ThSb [Fm-3m]; r²SCAN+rVV10; density: 9.18 g/cm³; energy above competing phases: -46 meV/atom; cohesive energy: 5.66 eV/atom; states at Fermi level: 0.73 per eV per atom